First-principles data

## zinc-blende CdTe, (110) surface, film 9.4 angstroms in thickness
GGA-PBE results
average distance from each atom to its closest neighbor: 2.816 Å
distance between the top and bottom atomic planes of the slab: 7.503 Å
shortest interatomic contact: 2.810 Å